Calculated properties

a-InGaZnO4 at a low density of 4.75 g/cm³, O atom (bonded to 2 Ga and 1 Zn; 2.70 Å from the defect) at interstitial H (charge -1; as H on metal; nearest metals In at 1.7 Å, Zn at 2.8 Å, Ga at 3.6 Å and Ga at 3.8 Å)
functional: r2SCAN meta-GGA
remark: not checked against measurements; a learned potential made the glass; usually not the lowest form at this charge; without the cell's charged background, about 0.2 eV higher per unit of positive charge; with the core hole its sign may differ
initial-state O 1s binding energy relative to the average for oxygen in the defect-free film: 0.40 eV
initial-state ΔBE(O 1s) vs. the same atom without the defect: -0.07 eV